Computed values

Task: estimate the r2SCAN on HSE06 geometries result for Sc on Al's site next to a vacancy of N in wurtzite AlN (P63mc) (charge -2, spin 1/2, about C1 symmetry, nucleus: Al with 3 N at 1.95 to 1.97 Å, 2.81 Å from the atom with the most spin).
Answer: ²⁷Al quadrupolar coupling constant -8.02 MHz and net spin within the atom's Voronoi cell 0.129 electrons

Task: estimate the r2SCAN on HSE06 geometries result for interstitial Ni (Ni_{i}) in corundum (aluminum(III) oxide) (charge +1, spin 1/2, about Ci symmetry, nucleus: Al with 6 O at 1.83 to 1.99 Å, 3.7 Å from the atom with the most spin, mean of 2 alike).
Answer: ²⁷Al quadrupolar coupling constant -3.71 MHz and net spin within the atom's Voronoi cell -0.001 electrons